First-principles data

MgSr2BaSi2O8 (P-3m1, no. 164), fixed BaCa2MgSi2O8 cell by CAM-B3LYP => calculated min. direct gap 10.46 eV
Sc4ZrN4 (I4/m) by WC => density of electronic states g(E) within roughly 0.2 eV on either side of the Fermi level 0.321 states/eV per atom